DFT results

Within r²SCAN + spin-orbit coupling, holes in Ba2Se4Si (P2_1/m, No. 11) is found to have a maximum power factor divided by relaxation time at 300 K of 12 ×10¹⁰ W/(m K² s), a maximum power factor divided by relaxation time at 600 K of 23 ×10¹⁰ W/(m K² s) and a maximum power factor divided by relaxation time at 900 K of 32 ×10¹⁰ W/(m K² s).

Within r²SCAN+rVV10, BaMgS3Sr (Pnma, No. 62) (absolute temperature 300 K) is found to have a κL of 2.3 W/m·K, a lattice contribution to thermal conductivity in the isotopically pure limit of 2.3 W/m·K, a κL at 100 nm grain size of 1.6 W/m·K, a lattice thermal diffusivity (D_lat) of 1.6 mm²/s, a ρc_v of 1.48 MJ/(m³ K) and a specific-heat-weighted anharmonic phonon linewidth in percent of frequency of 1.9.